Simulation summary

Q: What does r²SCAN+rVV10 give for the reaction C2H5* → H* + C2H4(g) (β-hydride elimination; the group's β H atom goes to a surface P atom that is bonded to its site) at two bonded surface atoms (In-C2H5 and bare P) on otherwise uncovered (110) surface of InP (periodic surface cell, 1.47 nm²) (remark: the reference surface relaxed to a lower form)?
A: The R(H-P) in the transition-state geometry, new bond is 1.55 Å, the d(C–H) at the TS (bond cleaved) is 1.67 Å, the TS bond length of the shorter of the two In–C bonds that are cleaved is 2.30 Å, the TS bond length of the longer of the two In–C bonds that are cleaved is 3.06 Å and the lower bound on the magnitude of the imaginary frequency at the transition state is 795 cm-1.